{"formula": "one carbon atom introduced into the amorphous Ti₄₂C₁₇N₄₁ structure", "case": "in one cell, at the highest saddle of the easiest endless path, with nearby atoms N 2.03, Ti 2.05, Ti 2.08, Ti 2.10, Ti 2.21, N 2.27, Ti 2.30 Å away", "xc": "r²SCAN", "remark": "a learned potential made the glass", "imaginary frequency of C with host atoms frozen, lowest of three modes [cm⁻¹]": 177, "C local vibrational mode (LVM) frequency (middle of three, fixed host) [cm⁻¹]": 547, "carbon vibrational wavenumber in the fixed host (highest of three modes) [cm⁻¹]": 651}
{"formula": "one carbon atom introduced into the amorphous Ta₅₀Si₂₀N₃₀ structure", "case": "in one cell, at the highest saddle of the easiest endless path, with nearby atoms Ta 1.98, Si 1.99, Ta 2.05, Ta 2.23 Å away", "xc": "r²SCAN", "remark": "a learned potential made the glass", "imaginary frequency of C with host atoms frozen, lowest of three modes [cm⁻¹]": 237, "C local vibrational mode (LVM) frequency (middle of three, fixed host) [cm⁻¹]": 540, "carbon vibrational wavenumber in the fixed host (highest of three modes) [cm⁻¹]": 883}